PBE+D3 predicts that ordered AlP₀.₅As₀.₅(112̄0) surface (#160) (9.9 Å thick film) has a VBM depth below vacuum of 5.32 eV.

PBE0@PBE predicts that the (11-20) surface of NaNbO3 (R3c) (5.5 Å film) has a VBM depth below vacuum of 7.33 eV.

GGA-PBEsol gives InGaO₃(0001) surface (#148) (4.8 Å thick film) a VBM depth below vacuum of 5.42 eV.

GGA-PBEsol gives ordered Si₀.₅Ge₀.₂₅Sn₀.₂₅(112̄0) surface (#156) (10.3 Å layer with hydrogen surface passivation) a VBM depth below vacuum of 4.56 eV.

HSE06@PBE predicts that an atomically thin sheet of BiInSe₃ (#12) (1-layer-thick film) has a VBM depth below vacuum of 5.96 eV.

PBE+D3 predicts that an atomically thin sheet of ordered GaTe₀.₅Se₀.₅ (#164) (3 monolayers) (remark: doubtful) has a VBM depth below vacuum of 5.18 eV.

As measured, ZnS (phase not stated) has an ionisation energy of 7.5 eV. GGA-PBE gives 2H-ZnS(112̄0) surface (5.7 Å thick film) a VBM depth below vacuum of 6.25 eV.

HSEsol gives an atomically thin sheet of HfSSe (remark: doubtful) a VBM depth below vacuum of 6.20 eV.